Computed values

half-Heusler ZrNiSn (space group F-43m), -2% biaxial strain in the (001) plane by PET-MAD-S 1.6 (machine-learned potential) => strain energy 13.26 meV atom⁻¹, half-trace of the in-plane stress tensor (compression negative) -5.782 GPa
CdZn3S2Se2 (space group P3m1), +1.2% uniaxial deformation along [1-100] by Stillinger-Weber (force field) => strain energy 0.882 meV atom⁻¹, uniaxial stress (+ tensile, − compressive) 1.058 GPa
Mg3SbBi (space group P3m1), biaxial ε_∥ = -1.6%, (0001) plane by PBEsol => strain energy 4.157 meV atom⁻¹, half-trace of the in-plane stress tensor (compression negative) -1.610 GPa
Pb5SiC2 (space group P3m1), biaxial ε_∥ = +0.75%, (0001) plane by SevenNet-0 (machine-learned potential) => strain energy 0.713 meV atom⁻¹, half-trace of the in-plane stress tensor (compression negative) 0.620 GPa
Mo4S7Se (space group Cm), biaxial ε_∥ = -1.6%, (100) plane by PBE+D3(BJ) => strain energy 8.313 meV atom⁻¹, half-trace of the in-plane stress tensor (compression negative) -4.622 GPa
HfZr2TiO8 (space group Cm), -3.6% uniaxial deformation along [100] by PBEsol => strain energy 5.749 meV atom⁻¹, uniaxial stress (+ tensile, − compressive) -3.680 GPa
Fe3GaO6 (space group R3), biaxial ε_∥ = +1%, (0001) plane by MACE-MPA-0 (machine-learned potential) => strain energy 1.950 meV atom⁻¹, half-trace of the in-plane stress tensor (compression negative) 2.976 GPa
cubic perovskite lanthanum aluminium oxide, +2% uniaxial deformation along [110] by PET-OMAD-S (machine-learned potential) => strain energy 4.643 meV atom⁻¹, uniaxial stress (+ tensile, − compressive) 6.532 GPa
Ge3Si3N8 (space group Pm), biaxial ε_∥ = +2.4%, (100) plane by MACE-MPA-0 (machine-learned potential) => strain energy 14.27 meV atom⁻¹, half-trace of the in-plane stress tensor (compression negative) 7.949 GPa
BiSbSe2Te, sheet, +0.75% biaxial strain in its plane by PET-OMat-S+D3(BJ) (machine-learned potential) => strain energy 0.676 meV atom⁻¹, average in-plane stress (tensile positive) 0.482 N/m
Ga2TeSe, two-dimensional crystal, uniaxial strain of +4.5% parallel to the shortest primitive vector by r²SCAN => strain energy 12.53 meV atom⁻¹, σ_2D (uniaxial, tensile positive) 2.648 N/m
MgCd2ZnS4 (space group P3m1), -3.6% uniaxial deformation along [11-20] by PET-MAD-S 1.6 (machine-learned potential) => strain energy 5.689 meV atom⁻¹, uniaxial stress (+ tensile, − compressive) -2.172 GPa
CuGaAsCl (space group I212121), biaxial ε_∥ = -1.6%, (100) plane by PET-OMat-S (machine-learned potential) => strain energy 1.827 meV atom⁻¹, half-trace of the in-plane stress tensor (compression negative) -0.808 GPa
Li2CuSb (space group F-43m), +2% biaxial strain in (001), no Poisson relaxation by revPBE => strain energy 3.984 meV atom⁻¹, half-trace of the in-plane stress tensor (compression negative) 1.944 GPa
Zr2TaNbS4Se4, two-dimensional crystal, +1.5% equibiaxial in-plane strain by PBEsol => strain energy 4.485 meV atom⁻¹, average in-plane stress (tensile positive) 1.403 N/m
FePtNi4 (space group P3m1), +1% biaxial strain in (0001), no Poisson relaxation by PET-OMat-S (machine-learned potential) => strain energy 3.504 meV atom⁻¹, half-trace of the in-plane stress tensor (compression negative) 4.554 GPa
Cd4SSeTe2 (space group P3m1), -1% uniaxial deformation along [0001] by PBEsol => strain energy 0.597 meV atom⁻¹, uniaxial stress (+ tensile, − compressive) -0.546 GPa
silicon(IV) oxide (SiO2) (space group Cc), +3% uniaxial deformation along [010], cell otherwise fixed by non-SCC DFTB (tight binding) => strain energy 2.313 meV atom⁻¹, uniaxial stress (+ tensile, − compressive) 1.638 GPa
TiSn3S4Se4 (space group C2/m), +3% biaxial strain in the (010) plane, other dimensions held by SevenNet-l3i5 (machine-learned potential) => strain energy 9.466 meV atom⁻¹, half-trace of the in-plane stress tensor (compression negative) 1.857 GPa
In2AlN3 (space group Cmc21), -1% uniaxial deformation along [010] by PET-OMAD-S+D3(BJ) (machine-learned potential) => strain energy 0.718 meV atom⁻¹, uniaxial stress (+ tensile, − compressive) -1.763 GPa
AgAlSSe (space group R3m), +3% biaxial strain in the (0001) plane by PBE => strain energy 12.10 meV atom⁻¹, half-trace of the in-plane stress tensor (compression negative) 2.789 GPa
Ag3Cu5O4 (space group Cm), biaxial ε_∥ = -1.5%, (001) plane by CHGNet 0.3.0+D3(BJ) (machine-learned potential) => strain energy 0.757 meV atom⁻¹, half-trace of the in-plane stress tensor (compression negative) -0.479 GPa
Ti2Nb3N5 (space group R-3m), +1% biaxial strain in (11-20), no Poisson relaxation by MACE-MPA-0 (machine-learned potential) => strain energy 4.066 meV atom⁻¹, half-trace of the in-plane stress tensor (compression negative) 6.122 GPa
Al4SbAs3 (space group P-43m), biaxial ε_∥ = +1.5%, (001) plane by MACE-MPA-0+D3(BJ) (machine-learned potential) => strain energy 2.820 meV atom⁻¹, half-trace of the in-plane stress tensor (compression negative) 1.239 GPa
stannite-type Cu2HgGeS4, biaxial ε_∥ = -1%, (001) plane by PBEsol => strain energy 1.128 meV atom⁻¹, half-trace of the in-plane stress tensor (compression negative) -0.854 GPa
MoV3O8 (space group C2/m), -0.75% biaxial strain in the (001) plane by PBEsol (remark: doubtful) => strain energy 0.937 meV atom⁻¹, half-trace of the in-plane stress tensor (compression negative) -1.770 GPa
Si4GeSn3 (space group Cm), biaxial ε_∥ = -1.5%, (001) plane by GFN1-xTB (tight binding) => strain energy 3.280 meV atom⁻¹, half-trace of the in-plane stress tensor (compression negative) -1.063 GPa
CdSnO3 (space group Cm), -1% biaxial strain in the (100) plane by PBE => strain energy 2.793 meV atom⁻¹, half-trace of the in-plane stress tensor (compression negative) -3.204 GPa
cubic perovskite caesium cadmium fluoride, biaxial ε_∥ = -0.8%, (001) plane by LDA => strain energy 1.069 meV atom⁻¹, half-trace of the in-plane stress tensor (compression negative) -1.275 GPa
Fe3Li3Se4 (space group Cm), biaxial ε_∥ = -4.5%, (001) plane by SevenNet-l3i5 (machine-learned potential) (remark: doubtful: it relaxed to a cell whose proportions differ from the given one's by over 8%) => strain energy 16.20 meV atom⁻¹, half-trace of the in-plane stress tensor (compression negative) -2.823 GPa
Sn4GeSi3 (space group Pmm2), biaxial ε_∥ = -2.4%, (010) plane by PBE => strain energy 11.46 meV atom⁻¹, half-trace of the in-plane stress tensor (compression negative) -2.676 GPa
CdZn3SSe3 (space group R3m), +2% uniaxial deformation along [1-100], cell otherwise fixed by SevenNet-l3i5 (machine-learned potential) => strain energy 2.568 meV atom⁻¹, uniaxial stress (+ tensile, − compressive) 1.690 GPa